Computed values

[DFT-HSE06] barium calcium niobate (space group P-3m1), (0001) face, terminated by half a layer of Ca, with Ba beneath, from the bulk band edges: conduction band minimum below the vacuum level = -0.5 eV